First-principles data

Q: What does HSE06 on r²SCAN+rVV10 geometries give for a 6-layer stack of BN in Ab Ca Ab Bc Ab Bc stacking (sites lettered from the bottom, anions in capitals) (remark: not checked against measurements)?
A: The fraction of the VBM probability density in layer 6 from the bottom is 0.00 %, the E$_{CBM}$(M) − E$_{vac}$ (top side) is -0.894 eV, the wavefunction weight on layer 1 from the bottom at the conduction band edge E$_c$ is 2 %, the wavefunction weight on layer 2 from the bottom at the conduction band edge E$_c$ is 12 %, the wavefunction weight on layer 3 from the bottom at the conduction band edge E$_c$ is 23 % and the wavefunction weight on layer 4 from the bottom at the conduction band edge E$_c$ is 45 %.